Computed values

* ZrSiO4 (space group #141), F-N pair (F_{O}–N_{O}), charge 0: r²SCAN (remark: such values missed their lab check; the frozen core may make Si's shifts 10 to 20% too large) initial-state shift in Si 2p core-electron binding energy (ΔCEBE) from its perfect-crystal value, for a single atom 1.1 Å from the defect center 0.08 eV, initial-state shift in Si 2p core-electron binding energy (ΔCEBE) from its perfect-crystal value, for a single atom 4.7 Å from the defect center 0.12 eV